First-principles data

crystal & space group & system & functional & remark & result \\
\hline
Ga2AlB2As5 & R3m & - & DFT-r2SCAN & - & E$_{f}$ -0.2 eV/atom \\
InAlS2 & C2/m & (110) surface, 15.2 Å film & SevenNet-0 (machine-learned potential) & - & surface energy γ 0.4 J/m2 \\
Bi2Se2Te & R3m & sheet, 3 layers & r2SCAN+D3(BJ) & doubtful & electron affinity (EA) 4.4 eV \\
cubic Ti$_{3}$Zn$_{2}$O & P4$_{1}$32, no. 213 & Cu$_{\mathrm{Zn}}$, on 1 of 8 sublattice sites & DFT-HSE06 & - & D(E) averaged from about 0.4 eV below to about 0.4 eV above E$_{F}$ 0.656 states/eV per atom \\
rock-salt NbC & Fm-3m & Br substituting for C, 1 in 16 & PET-MAD-S 1.6 (machine-learned potential) & - & substitution energy 3.1 eV \\
tetragonal CdZn$_{3}$O$_{4}$(100) surface & I-42m, no. 121 & 11.7 Å thin film & DFT-HSE06 & - & electron affinity (EA) 5.8 eV \\
orthorhombic perovskite cadmium metastannate & - & Ge$_{\mathrm{Sn}}$, on 1 of 8 sublattice sites & DFT-r2SCAN & - & substitution energy 0.6 eV \\
tetragonal Sc$_{2}$NiAl(110) surface & P4/mmm, no. 123 & 11.3 Å thin film & DFT-r2SCAN & - & D(E) averaged from about 0.2 eV below to about 0.2 eV above E$_{F}$ 0.757 states/eV per atom \\